{"compound": "tetragonal Au3 Mg4", "space_group": "I4/mmm, #139", "system": "+3.6% biaxial strain in (110), no Poisson relaxation", "method": "PET-OMat-S (machine-learned potential)", "energy relative to the unstrained cell [meV/atom]": 21.01, "mean in-plane stress, positive in tension [GPa]": 4.463}
{"compound": "cubic Fe5 Hf1", "space_group": "F-43m, #216", "system": "+2% (001) biaxial strain", "method": "PBEsol", "energy relative to the unstrained cell [meV/atom]": 7.975, "mean in-plane stress, positive in tension [GPa]": 5.275}
{"compound": "tetragonal ordered Hf0.5Zr0.5O2", "space_group": "P-4m2, #115", "system": "+1.2% (001) biaxial strain", "method": "PBEsol", "energy relative to the unstrained cell [meV/atom]": 5.394, "mean in-plane stress, positive in tension [GPa]": 6.839}
{"compound": "tetragonal Br1 Cl5 Cs2 Ge1", "space_group": "I4mm, #107", "system": "ε_[001] = +1.5%, uniaxial", "method": "PET-OMAD-S (machine-learned potential)", "energy relative to the unstrained cell [meV/atom]": 0.246, "uniaxial stress, positive in tension [GPa]": 0.175}
{"compound": "hexagonal silica", "space_group": "P6222, #180", "system": "ε_[0001] = -0.8%, uniaxial", "method": "optB88-vdW", "energy relative to the unstrained cell [meV/atom]": 0.230, "uniaxial stress, positive in tension [GPa]": -0.733}
{"compound": "orthorhombic aluminum tetraoxycarbide", "space_group": "Cmc21, #36", "system": "[010]–[100] shear strain: +4.5%", "method": "PET-OMat-S+D3(BJ) (machine-learned potential)", "energy relative to the unstrained cell [meV/atom]": 4.857, "shear stress [GPa]": 2.753}
{"compound": "rhombohedral Al3 Ga4 P3 Sb4", "space_group": "R3m, #160", "system": "-0.8% (0001) biaxial strain", "method": "SevenNet-0 (machine-learned potential)", "energy relative to the unstrained cell [meV/atom]": 0.875, "mean in-plane stress, positive in tension [GPa]": -0.690}
{"compound": "MgCdSn4O6", "space_group": "Pm", "system": "+2% biaxial strain in the (001) plane, other dimensions held", "method": "rev-vdW-DF2", "energy relative to the unstrained cell [meV/atom]": 2.868, "mean in-plane stress, positive in tension [GPa]": 1.436}
{"compound": "tetragonal Al1 Au2 Ga1 Y1", "space_group": "P4/nmm, #129", "system": "+1.6% biaxial strain in (001), no Poisson relaxation", "method": "PET-MAD-S 1.6 (machine-learned potential)", "energy relative to the unstrained cell [meV/atom]": 6.423, "mean in-plane stress, positive in tension [GPa]": 3.198}
{"compound": "trigonal Hg3 Se4 Te2 Zn3", "space_group": "P3m1, #156", "system": "+2% (0001) biaxial strain", "method": "SOGGA", "energy relative to the unstrained cell [meV/atom]": 5.661, "mean in-plane stress, positive in tension [GPa]": 1.719}
{"compound": "tetragonal Ga7 Pt2 Sc1", "space_group": "I4/mmm, #139", "system": "+2.4% (110) biaxial strain", "method": "PBEsol", "remark": "doubtful", "energy relative to the unstrained cell [meV/atom]": 8.635}
{"compound": "cubic silicon ditelluride", "space_group": "Pa-3, #205", "system": "ε_[111] = -0.8%, uniaxial", "method": "PET-OMAD-S (machine-learned potential)", "energy relative to the unstrained cell [meV/atom]": 0.145, "uniaxial stress, positive in tension [GPa]": -0.217}
{"compound": "trigonal Ba3 S1 Se2", "space_group": "P-3m1, #164", "system": "+2% (11-20) biaxial strain", "method": "PBEsol", "energy relative to the unstrained cell [meV/atom]": 6.163, "mean in-plane stress, positive in tension [GPa]": 1.479}
{"compound": "rhombohedral As1 B2 Bi1", "space_group": "R3m, #160", "system": "ε_[11-20] = -2%, uniaxial", "method": "r2SCAN", "energy relative to the unstrained cell [meV/atom]": 4.729, "uniaxial stress, positive in tension [GPa]": -4.522}
{"compound": "trigonal Al4 Cu1 Ni1", "space_group": "P3m1, #156", "system": "-1% (10-10) biaxial strain", "method": "EAM (force field)", "energy relative to the unstrained cell [meV/atom]": 1.228, "mean in-plane stress, positive in tension [GPa]": -1.312}
{"compound": "orthorhombic Ge11 Sn1", "space_group": "C222, #21", "system": "-1.5% biaxial strain in (010), no Poisson relaxation", "method": "r2SCAN", "energy relative to the unstrained cell [meV/atom]": 6.073, "mean in-plane stress, positive in tension [GPa]": -2.686}
{"compound": "monoclinic Co2 Ni3 Pd3", "space_group": "P2/m, #10", "system": "+2% [010] uniaxial strain, lateral dimensions fixed", "method": "EAM (force field)", "energy relative to the unstrained cell [meV/atom]": 3.587, "uniaxial stress, positive in tension [GPa]": 4.386}
{"compound": "AlB2-type chromium diboride", "system": "+2% (0001) biaxial strain", "method": "MACE-MPA-0 (machine-learned potential)", "energy relative to the unstrained cell [meV/atom]": 12.60, "mean in-plane stress, positive in tension [GPa]": 13.16}
{"compound": "monoclinic Pb7 S5 Se2", "space_group": "C2/m, #12", "system": "+3% (001) biaxial strain", "method": "PET-MAD-S 1.6 (machine-learned potential)", "energy relative to the unstrained cell [meV/atom]": 11.99, "mean in-plane stress, positive in tension [GPa]": 2.304}
{"compound": "orthorhombic Co5 W1", "space_group": "Cmmm, #65", "system": "-1.2% (001) biaxial strain", "method": "MACE-MPA-0 (machine-learned potential)", "energy relative to the unstrained cell [meV/atom]": 3.869, "mean in-plane stress, positive in tension [GPa]": -4.709}
{"compound": "manganese aluminum boride MAB phase", "system": "+2.4% (001) biaxial strain", "method": "PET-OMat-S (machine-learned potential)", "energy relative to the unstrained cell [meV/atom]": 14.02, "mean in-plane stress, positive in tension [GPa]": 9.798}
{"compound": "Pt2Si", "space_group": "I4/mmm", "system": "+2% uniaxial strain along [110]", "method": "PET-OMat-S (machine-learned potential)", "energy relative to the unstrained cell [meV/atom]": 2.998, "uniaxial stress, positive in tension [GPa]": 1.552}
{"compound": "rhombohedral Ga1 In7 P5 Sb3", "space_group": "R3m, #160", "system": "-0.75% (0001) biaxial strain", "method": "r2SCAN", "energy relative to the unstrained cell [meV/atom]": 1.229, "mean in-plane stress, positive in tension [GPa]": -0.940}
{"compound": "rhombohedral Mn4 Si1 V3", "space_group": "R-3m, #166", "system": "+2% [1-100] uniaxial strain, lateral dimensions fixed", "method": "PET-OMat-S (machine-learned potential)", "energy relative to the unstrained cell [meV/atom]": 4.924, "uniaxial stress, positive in tension [GPa]": 6.651}
{"compound": "scheelite lutetium orthovanadate", "system": "ε_[100] = +1.6%, uniaxial", "method": "r2SCAN", "energy relative to the unstrained cell [meV/atom]": 1.411, "uniaxial stress, positive in tension [GPa]": 2.769}
{"compound": "orthorhombic ordered Sn0.5Si2.5C", "space_group": "Pmm2, #25", "system": "[010]–[100] shear strain: +1.8%", "method": "PET-OMAD-S (machine-learned potential)", "energy relative to the unstrained cell [meV/atom]": 1.171, "shear stress [GPa]": 1.357}
{"compound": "tetragonal Ag1 Cu2 F8 Sc1", "space_group": "I-4, #82", "system": "+2.4% (001) biaxial strain", "method": "MACE-MPA-0 (machine-learned potential)", "energy relative to the unstrained cell [meV/atom]": 5.637, "mean in-plane stress, positive in tension [GPa]": 2.927}
{"compound": "tetragonal Al3 Co4 Nb1", "space_group": "I4/mmm, #139", "system": "+2% biaxial strain in (001), no Poisson relaxation", "method": "MACE-MPA-0 (machine-learned potential)", "energy relative to the unstrained cell [meV/atom]": 11.96, "mean in-plane stress, positive in tension [GPa]": 7.359}
{"compound": "orthorhombic C1 Ge2 Si7", "space_group": "Imm2, #44", "system": "[010]–[100] shear strain: +3%", "method": "vdW-DF2", "energy relative to the unstrained cell [meV/atom]": 2.866, "shear stress [GPa]": 1.537}
{"compound": "tetragonal Pt3 Sb4 Sr2 Zr1", "space_group": "P-4m2, #115", "system": "+2.4% (001) biaxial strain", "method": "TM", "remark": "doubtful", "energy relative to the unstrained cell [meV/atom]": 7.827}
{"compound": "monoclinic Ag6 Cu1", "space_group": "C2/m, #12", "system": "[100]–[010] shear strain: +3.6%", "method": "PBEsol", "energy relative to the unstrained cell [meV/atom]": 3.472, "shear stress [GPa]": 1.992}
{"compound": "Ti2AlC MAX phase", "space_group": "P63/mmc, #194", "system": "ε_[1-100] = -2%, uniaxial", "method": "SevenNet-0 (machine-learned potential)", "energy relative to the unstrained cell [meV/atom]": 3.068, "uniaxial stress, positive in tension [GPa]": -3.466}